DFT results

Zn2SrF6 (P-31m) by DFT (r2SCAN) => frequency ω of the strongest infrared-active mode 320 1/cm, highest infrared intensity among the vibrational modes 879 km/mol, total integrated IR intensity 1891 km/mol, ω_LO,max 465 1/cm
delta-ZnAu2(CN)4 (C2/c) by DFT (r2SCAN) => frequency ω of the strongest infrared-active mode 2230 1/cm, highest infrared intensity among the vibrational modes 661 km/mol, total integrated IR intensity 2052 km/mol, ω_LO,max 2254 1/cm
CuCa2F8 (C2/m) by r2SCAN and HSE06 => frequency ω of the strongest infrared-active mode 297 1/cm, highest infrared intensity among the vibrational modes 568 km/mol, total integrated IR intensity 2715 km/mol, ω_LO,max 721 1/cm
IrBiSe (P2_13) by DFT (r2SCAN) => frequency ω of the strongest infrared-active mode 156 1/cm, highest infrared intensity among the vibrational modes 218 km/mol, total integrated IR intensity 523 km/mol, ω_LO,max 215 1/cm